Formula & System & Functional & Remark & Result \\
\hline
H–Si(110) (one Si–H bond per top-layer atom) & Mo atom (in Cl2HMoO2; bonded to 2 O, H and 2 Cl) of reacted MoO2Cl2 (turned into Cl2HMoO2 (with H from the slab, on Si)), coverage 0.80 per nm² & r2SCAN ΔSCF on r2SCAN+rVV10 geometries & not checked against measurements; other products may be lower; less sure, as electrons probably drifted into a level that the hole pulls down; less sure for a transition metal in a compound & core-level Mo 3d5/2 binding-energy shift (relative to Mo bonded to 2 O and 2 Cl in gaseous MoO2Cl2) -3.95 eV; final-state (screening) part of the Mo 3d5/2 shift (relative to Mo bonded to 2 O and 2 Cl in gaseous MoO2Cl2) -3.31 eV \\
zinc-blende Si0.5Ge0.5 & pair made of a germanium monovacancy and an interstitial fluorine atom, an ordered alloy, charge -1, spin 1, about Cs symmetry, nucleus: F with 1 Si at 1.63 Å, part of the defect, 2.84 Å from the atom with the most spin & DD-PBE0 on HSE06 geometries & - & net spin on the atom (in its Voronoi cell) 0.046 electrons \\